First-principles data

parallel bilayer of Bi2Se3 with its upper layer shifted 7/12 of the cell's long diagonal from AbCaB BcAbC stacking, sites lettered from the bottom, anions in capitals, AbCaB CaBcA is at 1/3 by r²SCAN+rVV10 (remark: not checked against measurements) -> energy relative to AbCaB CaBcA stacking 29.53 meV per unit cell, vertical separation between the closest atomic planes of neighboring layers 3.062 Å